Calculated properties

crystal & functional & remark & one-step activation enthalpy at 298 K relative to the separated reactants [kJ mol⁻¹] \\
\hline
gas-phase reaction Sc(OiPr)3 + H2O → Sc(OH)(OiPr)2 + iPrOH & CCSD(T)//PBE0-D3(BJ) & not checked against measurements; the saddle lies below the separated products; the reactants first form a complex; the barrier from the reactants' complex may be much higher & -78.4 \\